DFT results

Crystal  Space group  System  Method  Surface formation energy [J m⁻²]
Er2Mg2Ru  I4/mmm  (001) surface, another cut  r2SCAN meta-GGA  0.81